Task: estimate the DFT-r2SCAN result for Ta6W5Mo (Immm).
Answer: mean Bader charge (Ta) 0.67 e, mean Bader charge (W) -0.72 e and mean Bader charge (Mo) -0.42 e

Q: What does DFT-r2SCAN give for MnRhPtZn (F-43m)?
A: The mean Bader charge (Mn) is 0.96 e, the mean Bader charge (Rh) is -0.50 e, the mean Bader charge (Pt) is -0.99 e and the mean Bader charge (Zn) is 0.53 e.

Q: What does DFT-r2SCAN give for ordered Cd0.5Zn0.5S (Pmc2_1)?
A: The mean Bader charge (Cd) is 0.94 e, the mean Bader charge (Zn) is 0.97 e and the mean Bader charge (S) is -0.96 e.

Task: estimate the r2SCAN+rVV10 result for NaSrBi intermetallic (P-62m).
Answer: mean Bader charge (Na) 0.77 e, mean Bader charge (Sr) 1.37 e and mean Bader charge (Bi) -2.13 e

Q: What does DFT-r2SCAN give for CuNiCoS4 (copper nickel cobalt sulfide) (Imma)?
A: The mean Bader charge (Cu) is 0.60 e, the mean Bader charge (Ni) is 0.75 e, the mean Bader charge (Co) is 0.81 e and the mean Bader charge (S) is -0.54 e.

Q: What does DFT-r2SCAN give for CaSiF6·2H2O (P21/c)?
A: The mean Bader charge (Ca) is 1.72 e, the mean Bader charge (H) is 0.63 e, the mean Bader charge (Si) is 3.42 e, the mean Bader charge (O) is -1.24 e and the mean Bader charge (F) is -0.87 e.

Q: What does DFT-r2SCAN give for LaMg6Ag2 (P4/mmm)?
A: The mean Bader charge (La) is 1.50 e, the mean Bader charge (Mg) is 0.52 e and the mean Bader charge (Ag) is -2.31 e.

Q: What does DFT-r2SCAN give for NpNiAsN (P4/nmm)?
A: The mean Bader charge (Np) is 2.02 e, the mean Bader charge (Ni) is 0.02 e, the mean Bader charge (As) is -0.59 e and the mean Bader charge (N) is -1.45 e.

Q: What does r2SCAN+rVV10 give for Tl8HgO4 (thallium mercury oxide) (C2/m)?
A: The mean Bader charge (Tl) is 0.61 e, the mean Bader charge (Hg) is -0.12 e and the mean Bader charge (O) is -1.18 e.

Task: estimate the DFT-r2SCAN result for PdVS2 (palladium vanadium sulfide) (R3m).
Answer: mean Bader charge (Pd) 0.22 e, mean Bader charge (V) 1.43 e and mean Bader charge (S) -0.83 e

Q: What does DFT-r2SCAN give for BiZnF5 (bismuth zinc fluoride) (C2/c)?
A: The mean Bader charge (Bi) is 2.29 e, the mean Bader charge (Zn) is 1.53 e and the mean Bader charge (F) is -0.76 e.

Q: What does r2SCAN+rVV10 give for Li2TlScI6 (R3)?
A: The mean Bader charge (Li) is 0.91 e, the mean Bader charge (Tl) is 0.59 e, the mean Bader charge (Sc) is 1.81 e and the mean Bader charge (I) is -0.70 e.

Q: What does DFT-r2SCAN give for V2MnPd6 intermetallic (C2/m)?
A: The mean Bader charge (V) is 1.17 e, the mean Bader charge (Mn) is 0.69 e and the mean Bader charge (Pd) is -0.51 e.

Q: What does r2SCAN+rVV10 give for RbTl2NbBr8 (rubidium thallium niobium bromide) (P2/m)?
A: The mean Bader charge (Rb) is 0.87 e, the mean Bader charge (Tl) is 0.69 e, the mean Bader charge (Nb) is 2.13 e and the mean Bader charge (Br) is -0.55 e.

Task: estimate the DFT-r2SCAN result for SrMg2Rh (Cmcm).
Answer: mean Bader charge (Sr) 1.25 e, mean Bader charge (Mg) 1.08 e and mean Bader charge (Rh) -3.40 e

Task: estimate the DFT-r2SCAN result for Pt2AuZn2 (P4/mbm).
Answer: mean Bader charge (Pt) -0.63 e, mean Bader charge (Au) -0.10 e and mean Bader charge (Zn) 0.68 e